Relaxed structures from a DFT study of these cases:
- a regular Si-Si bond with added N near the interface of Si4O5N2 on Si(001)
- a regular Si-Si bond near the interface of Si4O5N2 on Si(001)

They can include metastable forms and reference structures, such as a clean host or a free molecule. Learned potentials proposed many of the starting structures, and made any amorphous part.

A periodic cell (H6N23O54Si154, charge +1), relaxed in r2SCAN:
237
Lattice="11.5491 0 0 0 11.5491 0 -0.5436 -0.5228 28.8671" pbc="T T T"
O 3.307 0.246 0.079
Si 4.941 0.583 0.097
O 10.922 7.315 0.156
O 0.43 11.424 0.228
Si 10.33 11.448 0.441
Si 9.173 3.81 0.482
Si 4.681 7.925 0.639
Si 1.931 3.819 0.717
Si 1.911 0.033 0.975
Si 4.712 3.398 0.994
O 5.49 6.55 1.007
Si 9.475 7.502 0.987
Si 2.371 7.729 1.01
O 5.49 9.157 1.321
Si 9.611 1.799 1.769
Si 9.621 9.607 1.965
Si 9.369 5.52 2.143
Si 1.742 5.731 2.089
Si 1.793 1.979 2.198
Si 5.474 5.397 2.179
Si 1.942 9.62 2.284
Si 5.657 0.641 2.356
Si 5.67 9.895 2.769
Si 7.667 1.603 3.255
Si 3.816 1.872 3.375
Si 11.356 1.891 3.428
Si 11.351 5.632 3.441
Si 7.467 5.499 3.476
Si 11.451 9.531 3.464
Si 3.599 5.613 3.561
Si 7.8 9.504 3.556
Si 3.666 9.536 3.846
Si 7.545 3.539 4.749
Si 11.399 -0.067 4.789
Si 11.396 3.746 4.849
Si 7.578 7.492 4.799
Si 11.377 7.572 4.803
Si 3.753 3.692 4.891
Si 7.71 11.424 4.885
Si 3.698 -0.01 4.978
Si 3.676 7.506 4.971
Si 5.708 -0.086 6.191
Si 1.725 -0.041 6.22
Si 1.779 3.685 6.21
Si 5.684 3.669 6.215
Si 9.458 3.682 6.183
Si 1.715 7.534 6.237
Si 9.479 7.522 6.2
Si 5.668 7.552 6.21
Si 9.566 -0.109 6.265
Si 1.753 9.519 7.515
Si 5.632 9.508 7.535
Si 1.749 1.811 7.622
Si 5.657 1.775 7.6
Si 9.507 1.8 7.612
Si 1.767 5.613 7.59
Si 5.675 5.62 7.565
Si 9.473 5.608 7.57
Si 9.482 9.476 7.554
Si 3.707 1.765 8.923
Si 3.722 5.633 8.922
Si -0.142 9.504 8.914
Si 3.675 9.51 8.868
Si 7.552 9.517 8.911
Si -0.143 1.792 8.992
Si 7.566 1.775 8.952
Si -0.156 5.607 8.957
Si 7.566 5.64 8.954
Si 3.682 7.605 10.25
Si -0.147 -0.152 10.33
Si 3.678 -0.156 10.284
Si 7.54 -0.142 10.328
Si -0.145 3.695 10.335
Si 3.707 3.682 10.271
Si 7.543 3.695 10.284
Si -0.131 7.59 10.268
Si 7.544 7.6 10.274
Si 5.618 3.698 11.636
Si 9.452 3.652 11.631
Si 9.485 7.626 11.612
Si 5.6 7.672 11.61
Si 1.788 -0.163 11.698
Si 5.579 -0.146 11.664
Si 9.473 -0.142 11.687
Si 1.801 3.662 11.658
Si 1.776 7.565 11.66
Si 9.492 5.634 12.833
Si 5.548 5.708 12.85
Si 5.573 1.77 13.02
Si 1.773 5.596 12.97
Si 1.763 1.76 13.073
Si 9.452 1.77 13.064
Si 1.821 9.47 13.083
Si 5.626 9.536 13.109
Si 9.461 9.506 13.072
Si 7.527 5.79 14.04
Si -0.207 5.45 14.242
Si 3.707 5.684 14.315
Si -0.176 1.715 14.444
Si 7.486 1.734 14.385
Si 3.688 1.822 14.446
Si -0.141 9.431 14.394
Si 3.725 9.471 14.53
Si 7.564 9.639 14.511
Si 7.327 3.87 15.282
Si -0.127 7.376 15.519
Si 7.525 7.564 15.583
Si -0.183 -0.232 15.809
Si 3.741 -0.09 15.821
Si -0.268 3.624 15.829
Si 3.615 3.818 15.751
Si 3.732 7.487 15.873
Si 7.618 -0.003 16.059
Si 9.061 3.866 16.747
Si 5.624 4.456 16.802
Si 9.481 7.099 16.764
Si 5.772 6.81 16.937
Si 1.678 6.889 16.921
Si 1.748 0.188 17.021
H 1.733 1.687 17.024
Si 1.695 4.386 17.053
Si 5.576 -0.032 17.323
N 9.28 5.442 17.392
Si 9.672 -0.034 17.47
O 8.299 2.774 17.786
O 1.35 7.845 18.221
O 5.35 10.118 18.215
O 6.04 3.964 18.348
N 5.644 1.352 18.442
N 9.752 7.647 18.404
O 10.234 1.127 18.517
O 1.955 3.726 18.54
O 6.261 6.994 18.494
O 9.446 10.246 18.458
Si 6.898 2.608 18.617
Si 9.681 6.017 18.931
Si 1.831 -0.042 19.355
O 11.11 5.45 19.445
Si 9.36 8.945 19.415
N 3.546 -0.093 19.621
O 3.389 8.675 19.553
Si 4.404 9.945 19.552
Si 1.781 8.381 19.678
Si 4.524 1.333 19.8
N 1.027 1.496 19.943
Si 7.112 7.068 19.873
Si 10.85 1.331 20.024
Si 1.895 3.052 20.016
N 7.774 8.67 20.012
N 1.16 10 20.03
O 7.396 2.317 20.121
N 8.454 5.922 20.096
N 3.46 2.547 20.551
O 1.322 7.113 20.674
O 7.518 -0.302 20.826
Si 0.415 5.708 20.807
O 10.348 9.031 20.754
O 5.378 9.703 20.817
O 10.578 0.002 20.897
O 10.129 2.51 20.879
H 6.116 6.836 20.919
O 1.296 4.303 20.965
Si 6.982 9.74 21.071
Si -0.126 10.202 21.157
Si 7.023 1.191 21.252
N 5.34 1.199 21.369
Si 8.976 5.632 21.698
N 10.704 5.864 22.011
H 2.886 0.553 22.087
Si 3.835 1.669 22.065
Si 9.234 2.676 22.246
O 8.584 4.149 22.2
O 7.992 1.644 22.466
O 8.063 6.67 22.537
O 7.264 9.245 22.602
O 0.534 10.377 22.639
Si 7.181 7.781 23.288
O 5.602 7.359 23.352
O 10.171 2.487 23.543
O 3.808 2.172 23.625
H 1.206 4.722 23.721
Si 10.899 6.147 23.698
O 10.751 7.727 24.07
Si 0.995 10.897 24.125
N 0.801 5.459 24.284
O 3.196 8.049 24.33
O 2.486 -0.028 24.363
H 7.006 4.358 24.424
O 9.595 5.513 24.459
O 0.042 0.563 24.578
Si 4.688 7.507 24.679
Si 3.534 1.107 24.866
Si 10.499 1.692 24.904
N 7.792 7.719 24.891
N 0.866 9.482 25.074
O 4.937 0.35 25.171
N 7.083 4.916 25.265
Si 8.346 6.081 25.325
Si 10.899 8.763 25.308
O 9.802 9.936 25.369
O 4.605 6.059 25.45
Si 2.17 8.499 25.523
O 9.234 0.952 25.589
N 5.357 8.708 25.719
O -0.483 2.785 25.949
Si 1.273 5.558 25.933
N 7.312 10.551 25.867
Si 7.04 8.846 25.958
O 3.061 1.937 26.198
O 1.749 7.082 26.205
Si 8.92 11.03 26.179
O 2.401 4.458 26.311
Si 5.712 5.166 26.26
Si 5.986 -0.03 26.353
O 2.919 9.442 26.598
O 10.867 7.977 26.723
O 6.648 1.374 26.872
N 5.022 3.711 26.914
N 8.837 6.238 26.944
Si 3.317 3.339 27.028
N -0.085 5.277 26.979
Si 4.437 9.203 27.075
Si 10.951 3.66 27.292
Si 10.43 6.575 27.41
O 6.291 6.022 27.521
O 7.374 8.44 27.506
N 5.081 10.723 27.643
Si 6.007 2.551 27.769
O 9.207 10.987 27.788
O 9.499 3.566 27.997
Si 7.602 6.877 27.952
O 4.324 7.861 27.977
O 0.351 2.954 28.393
H 1.284 7.354 28.515
O 7.102 3.268 28.73
N 4.924 1.729 28.826
N 2.919 3.355 28.766

A periodic cell (H6N23O54Si154, charge +1), relaxed in HSE06:
237
Lattice="11.5491 0 0 0 11.5491 0 -0.5436 -0.5228 28.8671" pbc="T T T"
O 10.899 7.261 0.141
O 3.244 11.266 0.236
O 0.374 11.392 0.339
Si 5.062 3.013 0.541
Si 9.259 3.83 0.527
Si 4.879 11.358 0.474
Si 10.28 11.415 0.515
Si 2.14 3.585 0.66
Si 4.662 7.463 0.67
O 5.244 5.923 0.754
Si 9.455 7.446 0.969
Si 2.345 7.542 1.04
N 5.229 1.376 1.099
Si 1.843 11.334 1.108
O 5.649 8.199 1.728
Si 9.611 1.817 1.822
Si 9.556 9.573 1.96
Si 1.79 5.515 2.061
Si 1.901 1.827 2.236
Si 5.457 5.05 2.152
Si 9.378 5.507 2.192
Si 5.544 9.772 2.241
Si 1.83 9.405 2.362
Si 5.604 1.88 2.699
Si 11.407 1.874 3.424
Si 11.386 5.562 3.434
Si 7.615 9.68 3.385
Si 7.788 1.812 3.461
Si 7.424 5.547 3.451
Si 11.351 9.45 3.507
Si 3.617 5.519 3.563
Si 3.713 9.578 3.702
Si 3.604 1.867 3.837
Si 7.491 7.614 4.69
Si 11.356 7.504 4.814
Si 11.386 11.448 4.777
Si 7.618 -0.081 4.879
Si 7.57 3.71 4.898
Si 11.389 3.72 4.884
Si 3.721 7.531 4.866
Si 3.645 3.783 5.115
Si 3.682 11.439 5.067
Si 9.408 7.541 6.135
Si 9.523 -0.102 6.225
Si 1.744 7.546 6.18
Si 5.652 7.564 6.191
Si 1.685 -0.101 6.253
Si 5.682 -0.108 6.258
Si 5.659 3.7 6.302
Si 9.481 3.736 6.267
Si 1.685 3.738 6.352
Si 1.724 9.486 7.534
Si 9.46 9.48 7.524
Si 1.725 1.782 7.64
Si 5.637 1.774 7.638
Si 9.481 1.793 7.612
Si 1.731 5.691 7.641
Si 5.66 5.665 7.6
Si 9.447 5.678 7.593
Si 5.632 9.486 7.568
Si 3.682 1.764 8.944
Si 3.701 5.661 8.947
Si 3.657 9.508 8.877
Si 7.554 9.502 8.922
Si 11.375 9.496 8.913
Si -0.169 1.781 8.998
Si 7.555 1.767 8.97
Si 7.55 5.658 8.982
Si 11.358 5.686 8.989
Si -0.165 -0.159 10.334
Si 3.664 -0.16 10.295
Si 7.534 -0.152 10.336
Si -0.163 3.716 10.309
Si 3.69 3.694 10.272
Si 7.533 3.698 10.288
Si -0.165 7.629 10.318
Si 3.666 7.623 10.275
Si 7.543 7.608 10.305
Si 1.78 3.676 11.646
Si 5.605 3.698 11.632
Si 9.447 3.66 11.625
Si 5.59 7.684 11.622
Si 1.773 -0.162 11.701
Si 5.57 -0.15 11.668
Si 9.463 -0.146 11.697
Si 1.76 7.586 11.679
Si 9.467 7.638 11.655
Si 9.489 5.632 12.841
Si 5.54 5.71 12.841
Si 5.568 1.771 13.015
Si 1.763 5.604 12.967
Si 1.752 1.77 13.061
Si 9.449 1.776 13.057
Si 1.812 9.481 13.099
Si 5.62 9.541 13.122
Si 9.449 9.516 13.097
Si 7.518 5.789 14.029
Si -0.208 5.453 14.245
Si 3.703 5.684 14.304
Si -0.179 1.724 14.436
Si 7.484 1.735 14.376
Si 3.679 1.825 14.433
Si -0.148 9.438 14.408
Si 3.718 9.473 14.535
Si 7.555 9.644 14.524
Si 7.327 3.873 15.269
Si -0.124 7.376 15.522
Si 7.525 7.556 15.574
Si 3.614 3.82 15.736
Si -0.186 -0.215 15.806
Si 3.733 -0.085 15.813
Si -0.265 3.629 15.823
Si 3.738 7.479 15.863
Si 7.618 0.004 16.055
Si 9.063 3.869 16.731
Si 5.624 4.455 16.783
Si 9.48 7.086 16.753
Si 5.779 6.804 16.932
Si 1.689 6.882 16.911
Si 1.745 0.208 17.011
H 1.731 1.707 17.002
Si 1.702 4.382 17.046
Si 5.573 -0.025 17.305
N 9.286 5.436 17.391
Si 9.675 -0.025 17.468
O 8.294 2.766 17.751
O 1.387 7.841 18.213
O 5.357 10.129 18.2
O 6.04 3.96 18.325
N 5.642 1.361 18.411
N 9.751 7.642 18.387
O 9.459 10.24 18.433
O 10.232 1.122 18.53
O 1.97 3.721 18.529
O 6.277 6.987 18.486
Si 6.898 2.608 18.587
Si 9.69 6.019 18.925
Si 1.84 -0.039 19.342
O 11.121 5.461 19.438
Si 9.374 8.945 19.394
Si 4.421 9.955 19.54
N 3.554 -0.089 19.594
O 3.415 8.68 19.553
Si 1.81 8.381 19.668
Si 4.532 1.336 19.767
N 1.038 1.497 19.933
Si 7.13 7.073 19.863
Si 10.865 1.321 20.029
Si 1.91 3.051 20.006
N 7.791 8.675 19.996
N 1.185 9.998 20.022
O 7.404 2.317 20.086
N 8.471 5.932 20.097
N 3.471 2.535 20.544
O 1.349 7.113 20.66
O 10.369 9.027 20.722
O 7.547 -0.296 20.808
Si 0.435 5.717 20.79
O 5.404 9.719 20.8
O 10.613 -0.01 20.898
O 10.144 2.486 20.902
O 1.31 4.308 20.947
H 6.135 6.846 20.913
Si 7.005 9.75 21.053
Si -0.104 10.185 21.146
Si 7.035 1.193 21.215
N 5.356 1.177 21.317
Si 9 5.645 21.697
Si 3.863 1.62 22.036
N 10.73 5.888 21.996
H 2.891 0.525 22.054
O 8.627 4.157 22.198
Si 9.238 2.668 22.255
O 7.971 1.665 22.443
O 8.081 6.682 22.536
O 7.303 9.264 22.584
O 0.534 10.33 22.639
O 5.625 7.421 23.326
Si 7.212 7.809 23.28
O 3.924 2.049 23.611
O 10.138 2.44 23.571
H 1.197 4.704 23.686
Si 10.928 6.166 23.681
O 10.775 7.739 24.074
Si 0.991 10.862 24.12
O 2.491 -0.079 24.322
H 7.056 4.395 24.297
N 0.816 5.442 24.26
O 3.206 8.071 24.301
O 9.625 5.53 24.427
O 0.025 0.518 24.575
Si 4.69 7.505 24.638
Si 3.568 1.016 24.849
Si 10.481 1.64 24.923
N 7.813 7.738 24.886
N 7.102 4.946 25.142
N 0.87 9.468 25.105
O 4.898 0.232 25.334
O 4.589 6.026 25.333
Si 8.37 6.089 25.279
Si 10.901 8.742 25.343
Si 2.174 8.463 25.508
O 9.783 9.894 25.469
O 9.215 0.905 25.62
N 5.362 8.595 25.785
Si 1.291 5.522 25.906
O 11.051 2.729 25.967
Si 7.042 8.813 25.999
N 7.268 10.529 25.994
O 3.043 1.915 26.095
Si 5.723 5.158 26.119
O 1.768 7.038 26.166
O 2.425 4.438 26.304
Si 8.89 11.002 26.253
Si 5.905 -0.121 26.566
O 2.938 9.295 26.648
N 5.066 3.685 26.72
O 10.89 7.9 26.72
Si 3.369 3.289 26.911
N 8.852 6.167 26.908
N -0.034 5.224 26.977
Si 4.436 9.025 27.146
O 6.466 1.28 27.181
Si -0.465 3.593 27.32
O 6.282 5.995 27.408
Si 10.442 6.498 27.4
O 7.411 8.366 27.523
Si 6.05 2.726 27.795
N 5.054 10.507 27.796
Si 7.61 6.787 27.912
O 9.19 11.006 27.858
O 9.726 3.566 28.165
O 4.36 7.788 28.185
O 0.557 2.841 28.312
H 1.284 7.204 28.541
N 3.088 3.017 28.635
O 7.306 3.381 28.563

A periodic cell (H6N23O54Si154, charge +1), relaxed in HSE06:
237
Lattice="11.5491 0 0 0 11.5491 0 -0.5436 -0.5228 28.8671" pbc="T T T"
O 3.304 0.258 0.096
Si 4.932 0.603 0.11
O 10.929 7.296 0.149
O 0.428 11.439 0.266
Si 9.178 3.797 0.489
Si 10.33 11.45 0.471
Si 1.956 3.833 0.72
Si 4.675 7.969 0.671
Si 4.76 3.525 0.856
Si 1.914 0.045 0.998
Si 9.488 7.497 0.982
Si 2.368 7.74 1.037
O 5.504 6.615 1.077
O 5.437 9.236 1.33
Si 9.614 1.8 1.794
Si 9.625 9.601 1.977
Si 9.37 5.517 2.143
Si 1.748 5.732 2.103
Si 1.838 1.992 2.221
Si 5.475 5.443 2.223
Si 1.939 9.63 2.308
Si 5.636 0.702 2.373
Si 5.652 9.949 2.787
Si 7.668 1.606 3.269
Si 11.375 1.901 3.43
Si 3.783 1.773 3.506
Si 7.482 5.495 3.498
Si 11.35 5.626 3.45
Si 11.447 9.532 3.481
Si 3.587 5.59 3.587
Si 7.787 9.508 3.55
Si 3.66 9.531 3.871
Si 11.399 -0.062 4.796
Si 7.546 3.532 4.765
Si 7.575 7.5 4.806
Si 11.376 7.567 4.811
Si 3.753 3.667 4.913
Si 11.398 3.744 4.863
Si 7.698 11.421 4.89
Si 3.665 -0.046 5.049
Si 3.676 7.496 4.984
Si 5.702 -0.106 6.21
Si 1.777 3.679 6.227
Si 5.686 3.663 6.231
Si 9.458 3.679 6.193
Si 1.711 7.524 6.247
Si 5.668 7.545 6.221
Si 9.476 7.522 6.205
Si 1.696 -0.068 6.265
Si 9.558 -0.108 6.265
Si 1.733 9.499 7.54
Si 1.741 1.803 7.637
Si 5.655 1.763 7.608
Si 9.504 1.794 7.618
Si 1.763 5.606 7.603
Si 5.676 5.615 7.575
Si 9.47 5.607 7.576
Si 5.635 9.497 7.552
Si 9.481 9.475 7.558
Si 3.704 1.757 8.928
Si 3.721 5.627 8.929
Si -0.154 9.489 8.932
Si 3.669 9.501 8.874
Si 7.554 9.506 8.919
Si -0.15 1.787 9.002
Si 7.564 1.766 8.958
Si -0.161 5.603 8.965
Si 7.566 5.635 8.961
Si -0.151 -0.16 10.336
Si 3.674 -0.165 10.287
Si 7.54 -0.15 10.332
Si -0.15 3.69 10.34
Si 3.705 3.675 10.272
Si 7.542 3.688 10.286
Si -0.141 7.581 10.281
Si 3.679 7.599 10.254
Si 7.547 7.593 10.281
Si 9.448 3.647 11.633
Si 5.616 3.689 11.633
Si 9.481 7.617 11.623
Si 5.598 7.668 11.608
Si 1.785 -0.168 11.7
Si 5.577 -0.153 11.664
Si 9.47 -0.148 11.691
Si 1.799 3.658 11.657
Si 1.772 7.56 11.662
Si 9.489 5.626 12.836
Si 5.545 5.701 12.84
Si 5.572 1.764 13.016
Si 1.773 5.592 12.968
Si 1.761 1.757 13.071
Si 9.449 1.765 13.063
Si 1.818 9.464 13.083
Si 5.625 9.53 13.108
Si 9.458 9.5 13.075
Si 7.522 5.783 14.029
Si -0.207 5.448 14.239
Si 3.709 5.677 14.305
Si -0.177 1.716 14.439
Si 7.483 1.728 14.38
Si 3.687 1.818 14.439
Si -0.143 9.428 14.394
Si 3.723 9.464 14.525
Si 7.561 9.635 14.51
Si 7.324 3.867 15.271
Si -0.127 7.372 15.517
Si 7.523 7.553 15.57
Si 3.614 3.814 15.739
Si -0.186 -0.229 15.802
Si 3.736 -0.095 15.811
Si -0.27 3.626 15.82
Si 3.737 7.475 15.859
Si 7.613 -0.006 16.053
Si 9.058 3.867 16.736
Si 5.622 4.452 16.788
Si 9.475 7.088 16.752
Si 5.775 6.803 16.929
Si 1.686 6.881 16.905
Si 1.745 0.202 17.006
H 1.731 1.701 16.991
Si 1.695 4.383 17.038
Si 5.569 -0.03 17.314
N 9.279 5.437 17.39
Si 9.67 -0.031 17.462
O 8.29 2.767 17.762
O 1.378 7.834 18.21
O 5.344 10.127 18.209
O 6.035 3.956 18.331
N 5.636 1.355 18.424
N 9.736 7.646 18.389
O 9.445 10.243 18.438
O 10.227 1.121 18.519
O 1.949 3.728 18.525
O 6.268 6.995 18.483
Si 6.893 2.604 18.597
Si 9.673 6.023 18.925
Si 1.831 -0.035 19.34
O 11.101 5.463 19.443
Si 9.36 8.948 19.399
Si 4.404 9.956 19.547
N 3.544 -0.085 19.607
O 3.397 8.682 19.555
Si 1.792 8.382 19.665
Si 4.521 1.34 19.78
N 1.026 1.5 19.928
Si 7.114 7.08 19.862
Si 10.852 1.324 20.02
Si 1.891 3.058 20
N 7.777 8.68 20.004
N 1.169 10.001 20.012
O 7.397 2.31 20.097
N 8.452 5.935 20.094
N 3.454 2.55 20.535
O 1.325 7.119 20.662
O 10.358 9.032 20.727
O 7.517 -0.297 20.838
Si 0.414 5.72 20.795
O 5.381 9.716 20.808
O 10.595 -0.006 20.89
O 10.133 2.489 20.894
O 1.292 4.313 20.947
H 6.116 6.854 20.91
Si 6.982 9.745 21.067
Si -0.114 10.194 21.14
Si 7.018 1.199 21.236
N 5.337 1.211 21.342
Si 8.977 5.641 21.692
Si 3.834 1.669 22.041
N 10.705 5.886 22.001
H 2.889 0.55 22.069
Si 9.232 2.673 22.25
O 8.606 4.153 22.189
O 7.972 1.664 22.455
O 8.052 6.664 22.537
O 7.26 9.239 22.593
O 0.54 10.361 22.626
Si 7.175 7.781 23.283
O 5.595 7.371 23.355
O 3.821 2.16 23.604
O 10.143 2.474 23.564
H 1.221 4.773 23.69
Si 10.894 6.169 23.686
O 10.74 7.744 24.069
Si 0.992 10.889 24.11
O 2.476 -0.022 24.343
N 0.791 5.479 24.271
O 3.201 8.05 24.342
H 7.006 4.372 24.417
O 9.596 5.53 24.446
O 0.028 0.546 24.559
Si 4.693 7.518 24.688
Si 3.539 1.099 24.839
Si 10.495 1.674 24.913
N 7.781 7.72 24.888
N 0.871 9.479 25.072
O 4.928 0.327 25.161
N 7.093 4.922 25.261
Si 8.35 6.09 25.315
Si 10.905 8.759 25.318
O 9.803 9.921 25.416
O 4.627 6.072 25.458
Si 2.172 8.495 25.53
O 9.241 0.933 25.614
N 5.355 8.718 25.733
Si 1.269 5.559 25.914
N 7.313 10.544 25.886
O -0.477 2.753 25.968
Si 7.039 8.842 25.964
O 3.078 1.945 26.165
O 2.411 4.46 26.245
O 1.754 7.075 26.205
Si 8.92 11.02 26.213
Si 5.973 -0.045 26.348
Si 5.731 5.178 26.259
O 2.917 9.428 26.613
O 10.891 7.952 26.718
O 6.638 1.365 26.842
N 5.035 3.719 26.902
N 8.847 6.238 26.933
Si 3.323 3.353 26.972
N -0.074 5.256 26.972
Si 4.435 9.206 27.093
Si 10.965 3.641 27.303
Si 10.441 6.557 27.405
O 6.308 6.005 27.537
O 7.377 8.426 27.505
Si 6.022 2.546 27.735
N 5.069 10.735 27.652
O 9.203 10.986 27.821
Si 7.619 6.87 27.948
O 9.519 3.56 28.018
O 4.338 7.87 28.003
O 0.363 2.95 28.416
H 1.289 7.346 28.539
O 7.114 3.24 28.712
N 2.916 3.418 28.708
N 4.911 1.756 28.796

A periodic cell (H6N23O54Si154, net moment 1 μB), relaxed in HSE06:
237
Lattice="11.5491 0 0 0 11.5491 0 -0.5436 -0.5228 28.8671" pbc="T T T"
O 3.3 0.244 0.105
Si 4.924 0.629 0.124
O 10.932 7.303 0.147
O 0.429 11.426 0.278
Si 9.171 3.797 0.485
Si 10.334 11.449 0.487
Si 1.986 3.819 0.705
Si 4.685 7.999 0.676
Si 1.917 0.036 1.016
Si 4.649 3.483 0.952
Si 9.493 7.489 0.989
O 5.583 6.711 1.105
Si 2.384 7.717 1.051
O 5.38 9.323 1.303
Si 9.612 1.8 1.801
Si 9.626 9.592 1.988
Si 5.52 5.415 2.12
Si 1.779 5.7 2.114
Si 1.866 1.984 2.231
Si 9.38 5.506 2.151
Si 1.949 9.613 2.318
Si 5.617 0.724 2.394
Si 5.644 9.975 2.781
Si 7.661 1.601 3.272
Si 11.39 1.882 3.421
Si 11.37 5.61 3.445
Si 3.778 1.715 3.543
Si 7.471 5.489 3.481
Si 3.655 5.572 3.548
Si 7.772 9.491 3.543
Si 11.454 9.516 3.486
Si 3.667 9.521 3.89
Si 11.399 -0.077 4.801
Si 7.551 3.531 4.759
Si 7.579 7.482 4.801
Si 11.382 7.548 4.812
Si 3.763 3.648 4.888
Si 11.405 3.726 4.858
Si 7.685 11.406 4.886
Si 3.687 7.467 4.965
Si 3.643 -0.065 5.087
Si 5.686 3.646 6.222
Si 1.792 3.664 6.214
Si 9.461 3.667 6.186
Si 1.724 7.503 6.239
Si 5.67 7.529 6.217
Si 9.477 7.51 6.202
Si 5.693 11.417 6.219
Si 1.68 -0.104 6.291
Si 9.55 11.423 6.26
Si 5.658 1.748 7.603
Si 1.74 1.789 7.632
Si 9.503 1.781 7.612
Si 1.766 5.588 7.597
Si 5.678 5.598 7.569
Si 9.473 5.593 7.572
Si 1.723 9.468 7.552
Si 5.642 9.476 7.557
Si 9.482 9.46 7.558
Si 3.704 1.744 8.923
Si 3.723 5.614 8.925
Si -0.159 9.467 8.94
Si 3.669 9.484 8.873
Si 7.557 9.487 8.924
Si -0.15 1.776 8.998
Si 7.565 1.753 8.955
Si -0.159 5.59 8.961
Si 7.567 5.621 8.957
Si -0.151 -0.172 10.333
Si 3.674 -0.177 10.284
Si 7.542 -0.163 10.33
Si -0.152 3.678 10.338
Si 3.705 3.663 10.269
Si 7.543 3.675 10.284
Si -0.146 7.562 10.288
Si 3.679 7.585 10.254
Si 7.549 7.576 10.284
Si 9.448 3.636 11.633
Si 5.616 3.678 11.631
Si 9.48 7.601 11.63
Si 5.598 7.656 11.608
Si 1.786 -0.177 11.697
Si 5.577 -0.164 11.662
Si 9.471 -0.158 11.69
Si 1.798 3.647 11.654
Si 1.772 7.549 11.663
Si 9.488 5.612 12.841
Si 5.545 5.69 12.84
Si 5.572 1.754 13.015
Si 1.772 5.581 12.968
Si 1.761 1.748 13.069
Si 9.449 1.755 13.063
Si 1.817 9.455 13.082
Si 5.625 9.521 13.107
Si 9.458 9.49 13.075
Si 7.52 5.773 14.032
Si -0.206 5.439 14.241
Si 3.708 5.668 14.305
Si -0.177 1.71 14.439
Si 7.483 1.72 14.381
Si 3.686 1.81 14.438
Si -0.144 9.421 14.395
Si 3.723 9.457 14.524
Si 7.561 9.628 14.51
Si 7.323 3.858 15.274
Si -0.128 7.365 15.519
Si 7.523 7.545 15.57
Si 3.613 3.807 15.741
Si -0.186 -0.234 15.804
Si 3.736 -0.101 15.812
Si -0.271 3.619 15.822
Si 3.737 7.468 15.857
Si 7.614 -0.012 16.056
Si 9.056 3.863 16.738
Si 5.62 4.447 16.788
Si 9.475 7.083 16.754
Si 5.776 6.798 16.929
Si 1.686 6.876 16.906
Si 1.745 0.197 17.008
H 1.733 1.697 16.991
Si 1.694 4.378 17.039
Si 5.568 -0.033 17.315
N 9.276 5.433 17.395
Si 9.67 -0.034 17.464
O 8.288 2.765 17.767
O 1.381 7.835 18.21
O 5.342 10.125 18.212
O 6.031 3.954 18.334
N 5.634 1.353 18.425
N 9.735 7.643 18.391
O 9.45 10.24 18.44
O 10.224 1.12 18.522
O 1.948 3.725 18.528
O 6.267 6.994 18.484
Si 6.89 2.602 18.599
Si 9.668 6.02 18.93
Si 1.828 -0.036 19.341
O 11.097 5.46 19.444
Si 9.361 8.946 19.402
N 3.541 -0.086 19.608
O 3.396 8.682 19.561
Si 4.403 9.956 19.55
Si 1.791 8.381 19.666
Si 4.518 1.34 19.782
N 1.022 1.5 19.931
Si 7.112 7.082 19.865
Si 10.848 1.323 20.025
Si 1.888 3.057 20.005
N 7.776 8.683 20.003
N 1.167 10 20.013
O 7.393 2.314 20.098
N 8.447 5.936 20.098
N 3.451 2.548 20.537
O 1.323 7.117 20.66
O 10.359 9.032 20.73
O 7.516 -0.292 20.831
Si 0.408 5.721 20.798
O 5.383 9.719 20.809
O 10.591 -0.008 20.889
O 10.13 2.488 20.9
O 1.287 4.312 20.948
H 6.109 6.859 20.909
Si 6.984 9.749 21.067
Si -0.113 10.196 21.147
Si 7.016 1.202 21.238
N 5.336 1.21 21.341
Si 8.972 5.65 21.701
Si 3.834 1.668 22.047
N 10.699 5.9 21.998
H 2.891 0.547 22.067
O 8.605 4.159 22.191
Si 9.23 2.678 22.259
O 7.969 1.668 22.456
O 8.043 6.68 22.532
O 7.269 9.253 22.592
O 0.547 10.373 22.626
Si 7.175 7.798 23.293
O 5.594 7.4 23.355
O 3.824 2.165 23.6
O 10.138 2.479 23.572
H 1.186 4.771 23.698
Si 10.889 6.196 23.685
O 10.732 7.772 24.055
Si 0.996 10.901 24.117
O 2.477 -0.005 24.343
N 0.786 5.508 24.262
O 3.202 8.068 24.342
H 7.022 4.377 24.416
O 9.59 5.554 24.436
O 0.025 0.556 24.555
Si 4.695 7.538 24.696
Si 3.541 1.116 24.854
Si 10.495 1.683 24.926
N 7.782 7.74 24.893
N 0.871 9.49 25.071
O 4.929 0.342 25.17
N 7.095 4.943 25.248
Si 8.349 6.107 25.32
Si 10.902 8.774 25.319
O 9.801 9.935 25.423
O 4.634 6.088 25.45
Si 2.173 8.507 25.534
O 9.243 0.942 25.625
N 5.354 8.736 25.739
Si 1.272 5.568 25.908
N 7.309 10.561 25.901
O -0.473 2.764 25.971
Si 7.035 8.86 25.977
O 3.07 1.969 26.159
O 2.419 4.469 26.18
O 1.753 7.086 26.201
Si 8.917 11.03 26.23
Si 5.731 5.183 26.253
Si 5.969 -0.021 26.372
O 2.916 9.446 26.61
O 10.893 7.952 26.708
O 6.627 1.385 26.867
N 5.037 3.731 26.875
N 8.852 6.249 26.932
Si 3.325 3.387 26.971
N -0.067 5.259 26.973
Si 4.432 9.227 27.104
Si 10.967 3.644 27.317
Si 10.446 6.559 27.406
O 6.313 6.017 27.524
O 7.383 8.433 27.512
N 5.065 10.749 27.665
Si 5.983 2.562 27.767
O 9.209 10.988 27.832
O 9.51 3.573 28.01
Si 7.621 6.874 27.954
O 4.334 7.882 27.997
O 0.339 2.941 28.439
H 1.297 7.33 28.556
O 7.112 3.241 28.715
N 2.902 3.483 28.663
N 4.861 1.775 28.788
